Calculated properties

Formula; Symmetry; Functional; G [GPa]; E [GPa]
Ba2SnSbO6; Fm-3m; r²SCAN+rVV10; 90; 226